Computed values

Task: estimate the DFT-HSE06 result for orthorhombic Sr2TiSnO6 [Pmm2] (keeping the Ba2TiSnO6 lattice).
Answer: theoretical Eg (direct) 4.439 eV

Task: estimate the DFT-PBEsol result for rhombohedral C3Si2 [R3m] (biaxial ε∥ = +0.5%, (0001) plane).
Answer: unit-cell parameter a 3.006 Å, c lattice constant 37.48 Å, density 3.132 g cm⁻³, average nearest-neighbor distance ⟨dNN⟩ 1.737 Å, shortest bond length from C to its first coordination sphere 1.530 Å and distance from carbon to the furthest atom in its first coordination sphere 1.884 Å

Q: What does DFT-PBEsol give for a sheet of ZrPbPBr (+2.4% biaxial strain in its plane)?
A: The average nearest-neighbor distance ⟨dNN⟩ is 2.666 Å, the thickness between the outermost atoms is 7.337 Å, the shortest bond length from Pb to its first coordination sphere is 2.673 Å and the distance from lead to the furthest atom in its first coordination sphere is 2.673 Å.

Q: What does r²SCAN+D4 give for tetragonal AgIn [P4/mmm] (biaxial ε∥ = +3.6%, (001) plane)?
A: The N(E) within ~0.2 eV of EF is 0.350 states/eV per atom and the average of the two in-plane principal stresses (tension taken as positive) is 2.678 GPa.

Q: What does DFT-r2SCAN give for hexagonal ordered W0.4Mo0.6N [P-6m2] (biaxial ε∥ = +1.6%, (0001) plane) (remark: doubtful)?
A: The N(E) within ~0.2 eV of EF is 0.584 states/eV per atom.

Task: estimate the PBE+D3(BJ) result for trigonal ordered Al0.5Ga0.5N [P3m1].
Answer: V/N 15 Å^3/atom

Q: What does optB88-vdW give for orthorhombic AlB7P8 [Imm2] (at 1 GPa)?
A: The V/N is 17 Å^3/atom.

Task: estimate the HSEsol result for rhombohedral Sb2Se2Te [R-3m] (keeping the Ga2Se2Te lattice).
Answer: theoretical bandgap 0.0 eV

Q: What does DFT-PBEsol give for tetragonal Cu2InAlSe4 [I-4] (ε_[100] = +1.5%, uniaxial)?
A: The V/N is 23 Å^3/atom.

Task: estimate the GLLB-SC result for cubic AlN [F-43m].
Answer: theoretical bandgap 6.0 eV
When AlN (F-43m) is measured, the band gap is 5.34 eV (zincblende).

Task: estimate the PET-OMAD-S (machine-learned potential) result for orthorhombic Hf2ZrNb2N5 [Immm] (biaxial ε∥ = +0.75%, (001) plane).
Answer: energy relative to the unstrained structure 1.759 meV/atom and average of the two in-plane principal stresses (tension taken as positive) 3.301 GPa

Q: What does BLYP give for TiSiO4 [F-43m] (at 2 GPa)?
A: The V/N is 21 Å^3/atom.